Within r²SCAN on r²SCAN+rVV10 geometries, a free-standing (-111) film of 6 cation layers cut from monoclinic (P21/c) Hf0.5Zr0.5O2 (Hf and Zr in alternate planes, bare, doped with 2 Sm for Hf and 1 O vacancy per 44 Å² cell, dopants in the second cation layer) (remark: not checked against measurements; includes a move of the O vacancy to the surface) is found to have an energy of solution of Sm from cubic bixbyite Sm$_{2}$O$_{3}$, releasing monoclinic HfO$_{2}$ of 0.336 eV per Sm and an E$_{vac}$ offset change vs. undoped film (dopant-side face − far face) of -0.24 eV. Within r²SCAN on r²SCAN+rVV10 geometries, an unsupported (110) slab of rutile TiO$_{2}$ (space group P42/mnm) containing 6 cation layers (p(2×1), clean surfaces, 2 Sm on Ti sites plus 1 O vacancy per 38 Å², dopants one cation layer below the surface) (remark: not checked against measurements) is found to have a solution energy (taking up bixbyite Sm2O3 and giving off rutile TiO2) of 0.442 eV per Sm and an E$_{vac}$ offset change vs. undoped film (dopant-side face − far face) of 0.29 eV.